| Compound | Space group | Functional | Formation energy [eV per atom] |
|---|---|---|---|
| CaNi2Al | P4/mmm | r2SCAN meta-GGA | -0.22 |